DFT results

formula, symmetry, case, theory, surface energy averaged over both terminations [J/m2], azimuthally averaged mean surface stress (tensile > 0) [N/m]
CaYRh2Zn, Imm2, "(011) surface, ending in half a plane of Zn over Rh and Ca and, on the other side, ending in half a plane of Zn over Rh and Y", r²SCAN, 1.26, 0.8